DFT results

- (100) NaMgF<sub>3</sub> surface (Pnma, No. 62), 11.0 Å thick: GGA-PBEsol mean nearest-neighbor separation 2.012 Å, film thickness t from the outermost nuclear positions 10.19 Å, closest atom–atom distance 1.890 Å
- Sn<sub>3</sub>ZnO<sub>4</sub> (Pmm2, No. 25), isolated sheet, 2-layer-thick film: PBE0@PBE calculated min. direct gap 2.962 eV
- (11-20) MgZnO<sub>2</sub> surface (R-3m, No. 166), 7.4 Å thick: GGA-PBE surface energy 2.01 J/m^2
- (111) vacancy-ordered double perovskite Cs<sub>2</sub>SnI<sub>6</sub> surface, 13.9 Å thick: GGA-PBE surface energy 0.04 J/m^2
- (100) ZrO<sub>2</sub> surface (Pca2<sub>1</sub>, No. 29), 5.3 Å thick: AM05 (remark: doubtful: it includes the strain energy of another functional's geometry) surface energy 1.24 J/m^2 [measured: ZrO2 (monoclinic, P21/c): mean surface energy = 2.9 J/m² (surface enthalpy, hydrated surface, averaged over facets, calorimetry on nanoparticles)]
- (11-20) Cd<sub>2</sub>PCl surface (P3m1, No. 156), 8.6 Å thick: GGA-PBE calculated energy gap 1.04 eV
- Ge<sub>5</sub>SiN<sub>8</sub> (R-3m, No. 166), Ge-site Ga (4-fold site), substitution level 1/10: GGA-PBEsol cell parameter a 5.768 Å, c-axis length 14.18 Å, mean dopant-site bond length (CN = 4) 1.928 Å, atomic volume change ΔΩ/Ω<sub>0</sub> 0.717 %
- (100) Ag<sub>2</sub>S surface (Cmcm, No. 63), 9.3 Å thick: r²SCAN calculated energy gap 1.76 eV [measured: bulk Ag2S (α, acanthite, P21/c): band gap = 0.9 eV (300 K, direct)]